Computed values

W-doped MgZnO2 (Pmc2₁), 12.5% W_Mg, 2.6×10²¹ cm⁻³ (atomically ordered alloy, neutral dopants on a regular lattice, r2SCAN cell of the dopant-free crystal, SOC off) was studied in TASK on r2SCAN geometries (remark: not checked against measurements; the host is distorted throughout the cell), where its mean energy of the majority-spin W d level in the conduction band (above the valence band edge) equals 5.40 eV, its bottom of the majority-spin W d level in the conduction band (above the valence band edge) equals 4.81 eV, its top of the majority-spin W d level in the conduction band (above the valence band edge) equals 7.10 eV, its filling of the majority-spin W d level in the conduction band equals 0.0 % and its share on W of the majority-spin W d level in the conduction band equals 54 %.